Task: estimate the r2SCAN result for BaB2Se4 (I4/m, No. 87).
Answer: electron effective mass 1.20 electron masses

Task: estimate the r2SCAN result for Na5GeP3 (P2_1/c, No. 14).
Answer: electron effective mass 1.00 electron masses

Task: estimate the r2SCAN+rVV10 result for C4H8N4 (P2_1/c, No. 14).
Answer: electron effective mass 2.30 electron masses

Task: estimate the r2SCAN+rVV10 result for AgLiCs2Se2 (Ibam, No. 72).
Answer: electron effective mass 0.28 electron masses